{"compound": "Br6 Cs1 Mo1 Na1", "space_group": "P312", "method": "HSE", "theoretical smallest direct gap [eV]": 1.43}
{"compound": "Ag1 Cs2 I6 Y1", "space_group": "Fm-3m", "method": "HSE", "theoretical smallest direct gap [eV]": 3.79, "theoretical SOC-corrected band gap [eV]": 3.41, "theoretical lowest direct bandgap including spin-orbit interaction [eV]": 3.55}
{"compound": "EuPt2(SO4)4", "space_group": "C2/m", "method": "HSE", "theoretical smallest direct gap [eV]": 0.17}
{"compound": "F8 Na2 Zn3", "space_group": "C2/m", "method": "HSE", "theoretical smallest direct gap [eV]": 6.89, "theoretical SOC-corrected band gap [eV]": 6.73}